Calculations on rhombohedral Ga₅N₂As₃ in #160 (at 9 gigapascals) with MACE-MPA-0 (machine-learned potential) (remark: without LO-TO splitting) yield a top optical phonon of 592 cm-1. With hybrid DFT (HSE06), we obtain for tetragonal HfAg₂ in #129 (at 7.5 gigapascals) (remark: without LO-TO splitting) a top optical phonon of 182 cm-1. With DFT-LDA, we obtain for CdI2-type titanium ditelluride (strained +4.5% in shear between [1-100] and [11-20]) (remark: without LO-TO splitting) a top optical phonon of 279 cm-1. With DFT (r2SCAN), we obtain for In5GaAs3Sb3 in P3m1 (remark: without LO-TO splitting) a top optical phonon of 244 cm-1. Calculations on Ta4WRe in P4/mmm with vdW-DF3-opt1 (remark: without LO-TO splitting) yield a top optical phonon of 199 cm-1. With MACE-MPA-0 (machine-learned potential), we obtain for monoclinic TlLiCa₃O₄ in #8 (remark: without LO-TO splitting) a top optical phonon of 505 cm-1. Calculations on RbScZnBr6 in P312 with DFT (PBEsol) (remark: without LO-TO splitting) yield a top optical phonon of 262 cm-1. Calculations on tetragonal MgZr₄Cu in #123 with EAM (force field) (remark: without LO-TO splitting) yield a top optical phonon of 286 cm-1. With HSE06+D3(BJ), we obtain for trigonal ordered AuGaS₁.₅Se₀.₅ in #156 (at 3 gigapascals) (remark: without LO-TO splitting) a top optical phonon of 379 cm-1. Calculations on cubic MgScCu₂ in #225 with DFT-LDA (remark: without LO-TO splitting) yield a top optical phonon of 286 cm-1. With r2SCAN+D3(BJ), we obtain for trigonal ordered Hf₀.₈Ti₀.₂S₁.₂Se₀.₈ in #156 (under uniaxial strain of -1% in the [1-100] direction) (remark: without LO-TO splitting) a top optical phonon of 334 cm-1. With DFT (r2SCAN), we obtain for AgTlGeF6 in P312 (-4.5% biaxial strain in the (0001) plane) (remark: without LO-TO splitting) a top optical phonon of 604 cm-1. Calculations on RaMgPH in P3m1 (+0.5% biaxial strain in the (0001) plane) with hybrid DFT (HSE06) (remark: without LO-TO splitting) yield a top optical phonon of 1014 cm-1. With PET-MAD-S 1.6 (machine-learned potential), we obtain for orthorhombic titanium dioxide in #33 (lattice fixed to that of GeO₂) (remark: without LO-TO splitting) a top optical phonon of 909 cm-1. As measured, unstrained TiO2 (rutile, P42/mnm) has a highest zone-centre phonon of 826 cm⁻¹ (B2g, highest Raman-active mode). With PET-OMAD-S (machine-learned potential), we obtain for orthorhombic TiNb₂WN₄ in #25 (remark: without LO-TO splitting) a top optical phonon of 672 cm-1. Calculations on rhombohedral ordered In₀.₅Ga₀.₅N in #160 with DFT (r2SCAN) (remark: without LO-TO splitting) yield a top optical phonon of 701 cm-1.